At the ωB97X-D3(BJ) level, the gas-phase protolysis Cu(iPr-amd) + (CH3)2NNH2 → Cu(CH3N(CH3)NH) + HiPr-amd (HiPr-amd: N,N'-diisopropylacetamidine, iPr-amd: N,N'-diisopropylacetamidinate) shows a first reactant's reacting Cu–N bond length of 2.02 Å, a Mayer bond order (MBO) of the reactive Cu–N bond in the first reactant of 0.97, a Hirshfeld charge q_Cu in reactant 1 of 0.36 e, a r(H-N) for the reacting bond of reactant 2 of 1.01 Å and a Mayer bond order of the reacting H-N bond in the second reactant of 0.99.